According to HSE06, Ta8Ni (I4/mmm, #139) (remark: doubtful: it includes the strain energy of another functional's geometry) has an enthalpy of formation of -0.02 eV per atom.

According to PBEsol, the (100) facet of SrLaSi4 (I-4m2, #119) (film 6.6 angstroms in thickness) has an E_surf of 1.06 J m-2.